Calculated properties

* Hg₂PBr, nanosheet: WC lowest optical phonon at the zone centre (negative if imaginary) 21.42 cm⁻¹
* tin dioxide in C2: PBEsol mean electron mass 0.57 m_e; vs lab value: SnO2 (P42/mnm): electron mass = 0.3 m_e (density-of-states)